First-principles data

With r2SCAN, we obtain for a (001) slab of Mg3Pd4P (P4/nmm) (remark: on (001), S next to Pd, H to P) a r2SCAN activation energy for H2S dissociation from the gas phase of 0.53 eV, a dissociation barrier of adsorbed H2S (r2SCAN) of 0.65 eV and an ETS(H2S dissociation, r²SCAN) of 0.53 eV. Calculations on a (111) slab of L12 Pt3Sn (Pm-3m) with the study of a molecule's splitting in DFT (r2SCAN, on a path from the gas that only a learned potential relaxed) (remark: on (111)) yield a r2SCAN activation energy for H2S dissociation from the gas phase of 0.00 eV. With r2SCAN, we obtain for a (20-21) slab of breithauptite (NiSb) (P63/mmc) (remark: on (20−21), next to Ni) a r2SCAN activation energy for H2S dissociation from the gas phase of 0.13 eV, a dissociation barrier of adsorbed H2S (r2SCAN) of 0.56 eV and an ETS(H2S dissociation, r²SCAN) of 0.13 eV. Calculations on the (001) surface of Hf3Pd2Te (I4/mmm) with r2SCAN (remark: on (001), next to Hf) yield a r2SCAN activation energy for H2S dissociation from the gas phase of 1.12 eV, a dissociation barrier of adsorbed H2S (r2SCAN) of 1.21 eV and an ETS(H2S dissociation, r²SCAN) of 1.12 eV. With r2SCAN, we obtain for a (001) slab of Mg5Pd6Bi (P4/mmm) (remark: on (001), next to Pd) a r2SCAN activation energy for H2S dissociation from the gas phase of 0.30 eV, a dissociation barrier of adsorbed H2S (r2SCAN) of 0.48 eV and an ETS(H2S dissociation, r²SCAN) of 0.3 eV.